DFT results

Crystal	Symmetry	Case	Method	Result
D019 Fe3Ga	P63/mmc	As substituting for Ga, 1 in 6	r2SCAN meta-GGA	lattice constant a 5.175 Å; lattice constant c 4.229 Å; mean distance from the doped site to its 12 nearest neighbours 2.615 Å; change in volume per atom 0.568 %
tetragonal TiS2 (titanium(IV) sulfide)	#141	point defect I_S, 1/16 substitution	DFT (PBEsol)	lattice constant a 6.898 Å; lattice constant c 9.720 Å; mean distance from the doped site to its 3 nearest neighbours 2.826 Å; change in volume per atom 3.938 %
monoclinic K3NaCu2As2	#6	point defect Mg_Na, 1/4 substitution	r2SCAN meta-GGA	lattice constant a 6.079 Å; lattice constant b 5.600 Å; lattice constant c 6.341 Å; mean distance from the doped site to its 14 nearest neighbours 3.467 Å; change in volume per atom 0.205 %
rock-salt CaO	Fm-3m	Mn substituting for Ca, 1 in 16	r2SCAN meta-GGA	lattice constant a 4.772 Å; mean distance from the doped site to its 6 nearest neighbours 2.334 Å; change in volume per atom -1.440 %